Calculated properties

trirutile-type MoLi<sub>2</sub>F<sub>6</sub>
functional: r²SCAN+U
density: 3.74 g/cm³

AgSO<sub>3</sub> (space group P2<sub>1</sub>/c)
functional: DFT (r2SCAN)
shear modulus: 5.2 GPa
Young's modulus: 14.0 GPa
Poisson ratio: 0.35
density: 4.10 g/cm³
hydrostatic bulk modulus: 14.9 GPa
universal anisotropy index: 0.98

C<sub>8</sub>H<sub>7</sub>IO<sub>3</sub> (space group P-1)
functional: r²SCAN+rVV10
electrons per atom (filled shells, I 5p): 4.9
band centre from the valence band top (filled shells, I 5p): -1.28 eV

La<sub>8</sub>RuRh<sub>2</sub>Pt intermetallic (space group P2/m)
functional: DFT (r2SCAN)
mean Bader basin volume (La): 31.4 Å³
mean Bader basin volume (Ru): 35.7 Å³
mean Bader basin volume (Rh): 36.4 Å³
mean Bader basin volume (Pt): 39.8 Å³